compound; symmetry; theory; lowest zone-centre optic mode frequency (negative when imaginary) [cm^-1]
orthorhombic hafnium niobium titanium silicide HfNb5Ti4Si6; Amm2; SevenNet-l3i5 (machine-learned potential); 72.08
orthorhombic InS; Pnnm; MACE-MPA-0 (machine-learned potential); 41.31